First-principles data

PBEsol gives KInS2 in I-42d a calculated band gap of 1.90 eV. PBEsol predicts that S substituting for C (next to 6 Hf) in Hf2Ta3C5 in C2/m (1 in 15) has a length of lattice vector a of 5.562 Å, a b-axis length of 3.210 Å, a unit cell dimension c of 13.23 Å, an avg. dopant–NN distance (6 neighbors) of 2.454 Å and a relative change in mean atomic volume of 2.419 %.